DFT results

monoclinic C2H4N2Se2 (space group P2_1/c, monoclinic), at p = 1 GPa
functional: HSE06+D3
remark: doubtful
hole mass (harmonic mean over directions): 2.017 m_e

cubic NaAg2AlF6 (space group Fm-3m, cubic)
functional: DFT-PBEsol
remark: doubtful
hole mass (harmonic mean over directions): 3.383 m_e

monoclinic Li2HgSiSe3Te (space group Cm, monoclinic)
functional: DFT-PBEsol
hole mass (harmonic mean over directions): 0.840 m_e

trigonal Pb6Se5Te (space group P-3m1, trigonal)
functional: DFT-r2SCAN
remark: doubtful
hole mass (harmonic mean over directions): 0.141 m_e

cubic SiC2N4 (space group Pn-3m, cubic), ε_biax = +1% in the (001) plane
functional: mBJ
remark: doubtful
hole mass (harmonic mean over directions): 1.125 m_e

monoclinic benzene (C6H6) (space group P21/c), -1.5% biaxial strain in the (001) plane
functional: HSE06+D3
remark: doubtful
hole mass (harmonic mean over directions): 2.387 m_e

GaAl5P4As2 (space group Cm), -2% biaxial strain in the (001) plane
functional: DFT (LDA)
hole mass (harmonic mean over directions): 0.354 m_e
energy relative to the unstrained cell: 8.109 meV/atom
mean in-plane stress, positive in tension: -3.208 GPa

monoclinic RuAsS (space group P2_1, monoclinic), keeping the RuAsSe lattice
functional: GLLB-SC
remark: doubtful
hole mass (harmonic mean over directions): 1.543 m_e

triclinic CsB3S5 (space group P1, triclinic), uniaxial strain ∥ [100]: +3%, transverse dimensions constant
functional: DFT-PBEsol
hole mass (harmonic mean over directions): 2.016 m_e
energy relative to the unstrained cell: 3.577 meV/atom
uniaxial stress, positive in tension: 1.711 GPa

monoclinic arsenic(V) chloride (space group P2_1/c, monoclinic)
functional: r²SCAN+D3(BJ)
hole mass (harmonic mean over directions): 3.545 m_e

monoclinic AgP3O8 (space group C2/m, monoclinic)
functional: DFT-r2SCAN
remark: doubtful
hole mass (harmonic mean over directions): 6.437 m_e

tetragonal copper aluminum telluride (space group I-42d, tetragonal), uniaxial [100] strain of -1.6%
functional: DFT-PBEsol
hole mass (harmonic mean over directions): 0.238 m_e
energy relative to the unstrained cell: 0.990 meV/atom
uniaxial stress, positive in tension: -0.703 GPa